Compound	System	Method	Remark	Shortest bond from adsorbate Si to surface Mo [Å]	Shortest bond from adsorbate Si to surface Si [Å]	Shortest bond from adsorbate H to surface Mo [Å]	Longest Si-H bond length within the adsorbate [Å]	Longest Si-Si bond length within the adsorbate [Å]
Si3H8 on Si-terminated Mo3Si(110) with 3.7 preadsorbed N(CH3)2 per nm²	simulation cell of 1.35 nm² in the surface plane	rev-vdW-DF2	the layer rearranges into a higher form than its reference, and a lower one may exist; an adsorbate has partly split; the search may have missed a lower arrangement of the layer	2.57	2.50	1.82	1.66	2.86